Computed values

| compound | symmetry | system | measured | theory | calculated max. energy gap near E_F [eV] | calculated energy gap between occupied and unoccupied states [eV] |
|---|---|---|---|---|---|---|
| ZnLi₂GeS₄ | Pc | substitutional Al on the Ge site, on 1 of 8 sublattice sites | undoped ZnLi2GeS4 (β, monoclinic, Pc): band gap = 3.49 eV | hybrid DFT (HSE06) | 3.766 | 0.000 |